compound & space group & system & method & electron affinity (EA) [eV] \\
\hline
Ca2PdO4 & #55 & (120) slab, terminated by half a plane of Pd, with O beneath, from the bulk band edges & r2SCAN meta-GGA & 4.25 \\
C10H18O4Sn2 & P-1 & (011) surface, ending in 2 H over H (out of H2C2O), C (out of H2C2), C (out of H2C), half a plane of H, SnH2, half a plane of H, H, 2 H (out of H2C), H2C (out of H2C2), HC2O (out of H2C2O), H and HO, from the bulk band edges & r2SCAN+rVV10 & 1.45 \\